Simulation summary

1. Cs₄V₂O₃S₄ (Pnma): r2SCAN+rVV10 shifted to the HSE06 gap photon energy at which the direct absorption coefficient reaches 1 μm⁻¹ 2.93 eV, theoretical absorption onset energy minus bandgap 0.13 eV, photon energy at which the direct absorption coefficient reaches 10 μm⁻¹ 3.16 eV, direct absorption coefficient at 589 nm 0.00 per μm, ideal solar conversion efficiency of a 0.5 micron thick PV cell without phonon-assisted absorption 5.3 %
2. Zn₂NF (Pna2₁): r2SCAN shifted to the HSE06 gap photon energy at which the direct absorption coefficient reaches 1 μm⁻¹ 3.41 eV, theoretical absorption onset energy minus bandgap 0.26 eV, photon energy at which the direct absorption coefficient reaches 10 μm⁻¹ 4.55 eV, direct absorption coefficient at 589 nm 0.00 per μm, ideal solar conversion efficiency of a 0.5 micron thick PV cell without phonon-assisted absorption 1.6 %
3. Tl₃Al₂(PO₄)₃ (Pnma): r2SCAN shifted to the HSE06 gap photon energy at which the direct absorption coefficient reaches 1 μm⁻¹ 4.92 eV, theoretical absorption onset energy minus bandgap 0.25 eV, photon energy at which the direct absorption coefficient reaches 10 μm⁻¹ 5.40 eV, direct absorption coefficient at 589 nm 0.00 per μm, ideal solar conversion efficiency of a 0.5 micron thick PV cell without phonon-assisted absorption 0.0 %
4. NdMoBO₆ (P2₁/c): r2SCAN shifted to the HSE06 gap (remark: 4f levels left out) photon energy at which the direct absorption coefficient reaches 1 μm⁻¹ 5.30 eV, theoretical absorption onset energy minus bandgap 0.26 eV, photon energy at which the direct absorption coefficient reaches 10 μm⁻¹ 5.47 eV, direct absorption coefficient at 589 nm 0.00 per μm, ideal solar conversion efficiency of a 0.5 micron thick PV cell without phonon-assisted absorption 0.0 %